First-principles data

the reaction Mo(NH3)F3* → Mo(NH2)(HF)F2* on Mo/N-terminated β-Mo2N(001)
functional: rev-vdW-DF2
r(N···H) of the scissile bond in the transition structure: 1.41 Å
F-H bond length in the transition state (forming bond): 1.10 Å
imaginary frequency of the transition state (magnitude, rigid slab): 416 cm⁻¹
net atomic Bader charges summed over the adsorbate in the transition state: -0.89 e
ZPVE correction to the forward barrier height: -0.12 eV

reaction NH2* + NH* → NH3* + N* on N/Ti-terminated TiN(100)
functional: rev-vdW-DF2
r(N···H) of the scissile bond in the transition structure: 1.23 Å
N-H bond length in the transition state (forming bond): 1.40 Å
imaginary frequency of the transition state (magnitude, rigid slab): 1021 cm⁻¹
net atomic Bader charges summed over the adsorbate in the transition state: -0.93 e
ZPVE correction to the forward barrier height: -0.02 eV

formation of Ta(HF)(NH)F* from Ta(NH2)F2* on the N-terminated (10-11) facet of ε-phase TaN
functional: rev-vdW-DF2
r(N···H) of the scissile bond in the transition structure: 1.48 Å
F-H bond length in the transition state (forming bond): 1.07 Å
imaginary frequency of the transition state (magnitude, rigid slab): 405 cm⁻¹
net atomic Bader charges summed over the adsorbate in the transition state: 0.22 e
ZPVE correction to the forward barrier height: -0.15 eV